DFT results

[rev-vdW-DF2] NH₃ on clean Ni(100), coverage 1.04 per nm², intact: shortest bond from adsorbate N to surface Ni = 2.00 Å
[rev-vdW-DF2] SiClN(CH₃)₂ adsorption on Ni-terminated δ-Ni₂Si(100), axes ordered b < a < c: shortest bond from adsorbate N to surface Ni = 2.03 Å, shortest bond from adsorbate Si to surface Ni = 2.19 Å, C-N bond length within the adsorbate = 1.48 Å, N-Si bond length within the adsorbate = 1.81 Å, Si-Cl bond length within the adsorbate = 2.11 Å